We ran DFT-r2SCAN on orthorhombic YScPdGa in Amm2 and found that its bulk modulus is 82 GPa.
We ran DFT-r2SCAN on hexagonal Ti6PtAl2 in P-62m and found that its bulk modulus is 132 GPa.